First-principles data

At the transition-state theory on r2SCAN+rVV10 level, MoOCl4 adsorbed on a full inhibitor layer of aniline (bound by aniline → C6H6N* + ½ H2; 2.6 per nm²), less one molecule per cell, on bare Mo(110) (1.54 nm² cell) (remark: not checked against measurements; with estimated vibrations) shows an Arrhenius E_des for intact molecular desorption at 400 °C of 6.03 eV, a log10 of the prefactor of molecular desorption in s⁻¹ at 400 °C of 17.6, a log10 of the molecular desorption rate constant in s⁻¹ at 250 °C of -40.6, a log10 of the molecular desorption rate constant in s⁻¹ at 400 °C of -27.6 and a log10 of the molecular desorption rate constant in s⁻¹ at 550 °C of -19.4.

At the transition-state theory on rev-vdW-DF2//r2SCAN+rVV10 level, MoCl5 adsorbed on a full inhibitor layer of acetic acid (bound by AcOH → C2H3O2* + ½ H2; 7.4 per nm²), less one molecule per cell, on bare W(110) surface (1.48 nm² cell) (remark: not checked against measurements; each molecule is taken to wait as the bound ion; the adsorbed precursor is ionized, so this holds only at about one per cell; with estimated vibrations) shows an Arrhenius E_des for intact molecular desorption at 400 °C of 1.52 eV, a log10 of the molecular desorption rate constant in s⁻¹ at 250 °C of 2.1, a log10 of the molecular desorption rate constant in s⁻¹ at 400 °C of 5.4 and a log10 of the molecular desorption rate constant in s⁻¹ at 550 °C of 7.5.